DFT results

[r²SCAN+rVV10] Br-covered W(110) at a coverage of 4.7 Br atoms/nm², starting from the clean surface, lateral cell area of 0.85 nm² (remark: from a provisional projection): mean ICOHP per Br–W bond, added Br with 3 W neighbours = -1.97 eV, mean Br-W bond order (ICOBI) for added Br bonded to 3 W = 0.31